Computed values

## MoTaTe4 (P-6m2), neutral tellurium self-interstitial, 24-site supercell
rev-vdW-DF2 results
density of states within about 0.4 eV of the Fermi energy: 0.314 states/eV per atom

## C15 CaPd2
DFT-PBEsol results
density of states within about 0.4 eV of the Fermi energy: 0.509 states/eV per atom

## MoTaS4 (P-6m2), neutral sulfur vacancy (next to 3 Ta), 24-site supercell
rev-vdW-DF2 results
density of states within about 0.4 eV of the Fermi energy: 0.247 states/eV per atom

## PtSSe (P3m1)
rVV10 results
density of states within about 0.4 eV of the Fermi energy: 0.191 states/eV per atom

## Ti2NbCN2 (Immm), phosphorus at the nitrogen position, x_P = 10%
SCAN results
density of states within about 0.4 eV of the Fermi energy: 0.363 states/eV per atom

## Bi3Se4, sulfur at the selenium position (3-fold site) in a sheet, 1/16 substitution
DFT (LDA) results
density of states within about 0.4 eV of the Fermi energy: 0.316 states/eV per atom

## ScCd3 (P63/mmc), neutral Sc vacancy, 24-atom cell
DFT-PBEsol results
density of states within about 0.4 eV of the Fermi energy: 0.584 states/eV per atom

## VCoSi (Pnma)
DFT-PBE results
density of states within about 0.4 eV of the Fermi energy: 0.741 states/eV per atom